Task: estimate the SevenNet-l3i5+D3(BJ) (machine-learned potential) result for O6Pb2SnTi (#99) (remark: without LO-TO splitting).
Answer: highest optical phonon frequency at Γ 731 cm-1

Task: estimate the PBE+D3 result for 1T-SnSe2 (P-3m1) (remark: without LO-TO splitting).
Answer: highest optical phonon frequency at Γ 240 cm-1